Simulation summary

HSE06 gives wurtzite GaN with Lu on 4.17% of the cation sites (stress-free, one quasi-random Ga46Lu2N48 cell, single domain) (remark: the same calculation in r2SCAN+rVV10 missed its lab check) a d33 piezoelectric coefficient of 3.2 pm/V, a d31 piezoelectric coefficient of -1.6 pm/V, a d15 piezoelectric coefficient of -3.1 pm/V and an effective piezoelectric coefficient d33,f of a clamped film along c of 2.32 pm/V.